Simulation summary

compound & symmetry & system & method & remark & result & expt. \\
\hline
WPt₄ & I4/m & - & SevenNet-l3i5 (machine-learned potential) & - & average volume per atom 16 A^3/atom & - \\
ordered Sn₀.₂₅Ge₀.₇₅S₀.₂₅Se₀.₇₅ & Cm & - & DFT-PBEsol & - & bulk modulus B 47 GPa & - \\
PbCdSn₂TeSe₃ & C2 & - & MACE-MPA-0 (machine-learned potential) & - & largest normal-mode wavenumber at the simulation cell's Brillouin-zone center 139.2 cm⁻¹; energy relative to the Pmmm ordering -4.837 meV/atom & - \\
HgB₂C₈N₈ & P-3m1 & constrained to the ZnB₂C₈N₈ lattice & rev-vdW-DF2 & - & elastic stiffness constant C33 48.91 GPa; elastic stiffness constant C44 9.16 GPa; Poisson's ratio from the Hill-averaged bulk and shear moduli 0.416 & - \\
V₃Se₂Te₄ & P-6m2 & - & vdW-DF-cx+SOC & - & magnetic moment per atom 0.3 Bohr magnetons per atom & - \\
Cr₃Se₄ & P-1 & (001) plane strained biaxially by +3%, remaining dimensions unchanged & DFT-PBEsol & - & electronic density of states near the Fermi level (within about 0.4 eV) 0.480 states/eV per atom; maximum local spin moment 2.858 μ_B; strain energy 14.06 meV/atom; mean biaxial stress (tension positive) 3.987 GPa & unstrained Cr3Se4 (C2/m): ordered moment = 4 μB (for Cr, 4.2 K, Cr I site) \\
CsAgZnSe2 & Cmme & - & vdW-DF3-opt1 & - & calculated smallest direct gap 1.769 eV & - \\
PdAuIn₂ & P-3m1 & - & DFT-PBEsol & - & electronic density of states near the Fermi level (within about 0.2 eV) 0.406 states/eV per atom; mean carrier speed at the Fermi energy 9.459 10⁵ m/s; G_VRH 15.72 GPa; aggregate Young's modulus Y (VRH) 44.79 GPa; elastic stiffness constant C11 104.5 GPa; elastic stiffness constant C12 98.87 GPa & - \\
Sn₂In₂Te₅ & P-3m1 & - & hybrid DFT (HSE06) & - & calculated band gap E_g 0.0 eV & - \\
C₄H₁₂F₄O₂Se₂Sn₂ & P-1 & - & DD-r²SCANH & - & calculated smallest direct gap 6.638 eV & - \\
MnTeS₂ & R-3m & (0001) in-plane biaxial strain of -2% & DFT-PBEsol & - & average volume per atom 19 A^3/atom & - \\
HgPb₄SSe₄ & R3m & - & DFT (LDA) & doubtful: it includes the strain energy of another functional's geometry & formation energy from the elements -0.3 eV per atom & - \\
Sr₂Ca₂Sb₂Te & I4/mmm & - & DFT-PBEsol & - & electron effective mass 0.09 m_e & - \\
ordered Mg₀.₂Zn₀.₈S₀.₂Se₀.₈ & R3m & (10-10) in-plane biaxial strain of -0.75% & GW (G0W0@r²SCAN) & - & calculated smallest direct gap 2.869 eV & - \\
V3PtB4 & Pmmm & +3% biaxial strain in the (001) plane, other dimensions held & PBEsol+DMFT & - & largest long-lived d-shell local moment in the paramagnetic state 0.354 μ_B; instantaneous d-shell moment (maximum over sites) 1.853 μ_B; effective mass enhancement 1.299 & - \\
InGa4P2N2Sb & Cm & at 5 GPa & DFT (r2SCAN) & - & length of lattice vector a 12.31 angstrom; lattice parameter b 3.664 angstrom; unit-cell parameter c 9.107 angstrom; crystal density 5.669 g/cc; average nearest-neighbor distance 2.107 angstrom; distance from antimony to the closest atom in its first coordination shell 2.549 angstrom & - \\
Mo3MnIr4 & Cmmm & - & PET-OMat-S (machine-learned potential) & - & average volume per atom 15 A^3/atom & - \\
4H-SiC & - & shear strain of +3.6% between the [1-100] and [0001] directions & DFT (r2SCAN) & - & electron effective mass 0.35 m_e & unstrained SiC (4H, P63mc): electron mass = 0.4 m_e (per valley with 3 valleys, used for Richardson constant on (0001)) \\
TaNi₂Si₂ & I4/mmm & - & DFT (r2SCAN) & - & average volume per atom 13 A^3/atom & - \\
IrSeF & P3m1 & - & r²SCAN+D3(BJ) & - & bulk modulus B 62 GPa & - \\
SiP & R3m & - & r²SCAN+D3(BJ) & - & elastic stiffness constant C33 33.61 GPa; elastic stiffness constant C44 12.02 GPa; Poisson's ratio from the Hill-averaged bulk and shear moduli 0.202 & - \\
TaVSi₆C₈ & Pm & uniaxial [100] strain of +3% & MACE-MPA-0 (machine-learned potential) & - & strain energy 9.272 meV/atom; uniaxial stress (tension positive) 8.885 GPa & - \\
CdSbI & P2₁/m & - & rMGGAC & - & calculated smallest direct gap 0.858 eV & - \\
Ni₂Pd₄Co₃In₃ & P3m1 & - & rSCAN & - & electronic density of states near the Fermi level (within about 0.4 eV) 0.660 states/eV per atom; spin polarization ratio near the Fermi energy -38.17 %; maximum local spin moment 2.087 μ_B & - \\
Ti₃MoRh₂ & P-3m1 & - & DFT (r2SCAN) & doubtful: it includes the strain energy of another functional's geometry & formation energy from the elements -0.7 eV per atom & - \\
MgBeMn4Se6 & P3m1 & - & DFT-PBEsol & - & average volume per atom 24 A^3/atom & - \\
CsCl-type RhAl & - & - & TPSS & - & electronic density of states near the Fermi level (within about 0.2 eV) 0.291 states/eV per atom; mean carrier speed at the Fermi energy 5.421 10⁵ m/s & - \\
IrPd₇ & Fm-3m & - & SevenNet-l3i5 (machine-learned potential) & - & average volume per atom 15 A^3/atom & - \\
RuCo₂Ni₂Si₁₀ & R3m & 3 GPa & hybrid DFT (HSE06) & - & calculated band gap E_g 0.0 eV & - \\
α-NbO₂ & I4₁/a & (001) plane strained biaxially by +1%, remaining dimensions unchanged & DFT-PBEsol & - & lowest zone-centre optic mode frequency (negative when imaginary) 72.10 cm⁻¹ & - \\
Ag₄Co & Ibam & - & HSE12 & - & electronic density of states near the Fermi level (within about 0.2 eV) 0.237 states/eV per atom; spin polarization ratio near the Fermi energy 6.52 %; maximum local spin moment 2.260 μ_B & - \\
MgCd₂Zn₃Te₆ & Cm & (010) in-plane biaxial strain of -2.25% & DFT-PBEsol & - & calculated smallest direct gap 0.906 eV & - \\